Simulation summary

Ba2CPNBr2 (space group Cm) / r²SCAN (remark: doubtful: the cell and its end members may not have kept one structure) / mixing energy relative to Ba2CN2Br2 and Ba2CP2Br2 in the C2/m structure 21.82 meV/atom